First-principles data

C3SiW4 (Fmm2, No. 42) by LDA (remark: doubtful: it includes the strain energy of another functional's geometry) → enthalpy of mixing ΔH_mix from the P-6m2 end members WC and WSi 340.0 meV/atom
CSi3W4 (Fmm2, No. 42) by RPA@r2SCAN → enthalpy of mixing ΔH_mix from the P-6m2 end members WC and WSi 280.4 meV/atom